Computed values

r2SCAN shifted to the HSE06 gap run on orthorhombic PuLi₅Se₄ (space group Immm) finished: refractive index in the long-wavelength limit = 2.10, clamped-ion dielectric permittivity ε(∞) = 4.40, real part of the complex refractive index at 589 nm = 2.17, long-wavelength refractive-index anisotropy = 0.109, birefringence at 589 nm = 0.134, ν_d = 19
r2SCAN+U shifted to the HSE06 gap run on NaMn(CO3)(PO4) (space group P21) finished: refractive index in the long-wavelength limit = 1.79, clamped-ion dielectric permittivity ε(∞) = 3.21, real part of the complex refractive index at 589 nm = 1.86, long-wavelength refractive-index anisotropy = 0.206, birefringence at 589 nm = 0.254, ν_d = 14
r2SCAN+U shifted to the HSE06 gap run on monoclinic MnSmTeO₆ (space group Cc) finished: refractive index in the long-wavelength limit = 1.94, clamped-ion dielectric permittivity ε(∞) = 3.78, real part of the complex refractive index at 589 nm = 1.99, long-wavelength refractive-index anisotropy = 0.115, birefringence at 589 nm = 0.135, ν_d = 22
r2SCAN shifted to the HSE06 gap run on cubic Ag₃LiRb₄F₁₂ (space group Im-3m) finished: refractive index in the long-wavelength limit = 2.73, clamped-ion dielectric permittivity ε(∞) = 7.48, threshold energy for direct absorption of 1 per micrometer = 1.25 eV, calculated absorption onset relative to the band gap = 0.16 eV, threshold energy for direct absorption of 10 per micrometer = 1.35 eV, 589 nm absorption coefficient due to k-conserving transitions = 61 per μm
r2SCAN+rVV10 shifted to the HSE06 gap run on triclinic C₉H₁₉B₁₀N (space group P-1) finished: refractive index in the long-wavelength limit = 1.79, clamped-ion dielectric permittivity ε(∞) = 3.21, real part of the complex refractive index at 589 nm = 1.83, long-wavelength refractive-index anisotropy = 0.159, birefringence at 589 nm = 0.180, ν_d = 33
r2SCAN shifted to the HSE06 gap + SOC run on orthorhombic Zn₂BiNaF₈ (space group Cmmm) finished: refractive index in the long-wavelength limit = 1.60, clamped-ion dielectric permittivity ε(∞) = 2.56, real part of the complex refractive index at 589 nm = 1.62, long-wavelength refractive-index anisotropy = 0.027, birefringence at 589 nm = 0.027, ν_d = 35
r2SCAN+rVV10 shifted to the HSE06 gap run on orthorhombic BiAu₂Cs₄As (space group Amm2) finished: refractive index in the long-wavelength limit = 2.71, clamped-ion dielectric permittivity ε(∞) = 7.36, real part of the complex refractive index at 589 nm = 3.35, long-wavelength refractive-index anisotropy = 0.499, birefringence at 589 nm = 1.370, threshold energy for direct absorption of 1 per micrometer = 1.75 eV
r2SCAN shifted to the HSE06 gap run on monoclinic Mo₄K₅O₁₄F (space group C2/c) finished: refractive index in the long-wavelength limit = 1.83, clamped-ion dielectric permittivity ε(∞) = 3.37, real part of the complex refractive index at 589 nm = 1.87, long-wavelength refractive-index anisotropy = 0.083, birefringence at 589 nm = 0.093, ν_d = 30
r2SCAN+rVV10 shifted to the HSE06 gap run on CsPuBr6 (space group R-3m) finished: refractive index in the long-wavelength limit = 2.21, clamped-ion dielectric permittivity ε(∞) = 4.86, real part of the complex refractive index at 589 nm = 2.42, long-wavelength refractive-index anisotropy = 0.079, birefringence at 589 nm = 0.673, threshold energy for direct absorption of 1 per micrometer = 1.25 eV
r2SCAN+rVV10 shifted to the HSE06 gap run on monoclinic CeSrRb₂Te₄ (space group P2/m) finished: refractive index in the long-wavelength limit = 2.47, clamped-ion dielectric permittivity ε(∞) = 6.09, real part of the complex refractive index at 589 nm = 2.94, long-wavelength refractive-index anisotropy = 0.253, birefringence at 589 nm = 0.445, threshold energy for direct absorption of 1 per micrometer = 1.59 eV
r2SCAN+rVV10 shifted to the HSE06 gap run on rhombohedral LiK₃Cs₄Br₈ (space group R-3m) finished: refractive index in the long-wavelength limit = 1.65, clamped-ion dielectric permittivity ε(∞) = 2.71, real part of the complex refractive index at 589 nm = 1.67, long-wavelength refractive-index anisotropy = 0.008, birefringence at 589 nm = 0.009, ν_d = 37
r2SCAN shifted to the HSE06 gap run on AgCuF3 (space group C2/c) finished: refractive index in the long-wavelength limit = 1.78, clamped-ion dielectric permittivity ε(∞) = 3.15, real part of the complex refractive index at 589 nm = 1.84, long-wavelength refractive-index anisotropy = 0.041, birefringence at 589 nm = 0.045, ν_d = 15